Compound & System & Theory & Smallest bond length d(Si–F) [Å] & Maximum Si–F bond length [Å] & Smallest bond length d(Si–O) [Å] & Maximum Si–O bond length [Å] & Si–O(ads) bond length [Å] \\
\hline
α-quartz SiO2(0001) with 9.7 F per nm² & surface Si atom (bonded to 2 F and 2 O, and to O of the adsorbate; 1.2 Å below the adsorbate-free surface's top heavy atom) beside intact adsorbed MeOH, coverage 0.70 per nm² & r2SCAN+rVV10 & 1.58 & 1.60 & 1.62 & 1.67 & 2.11 \\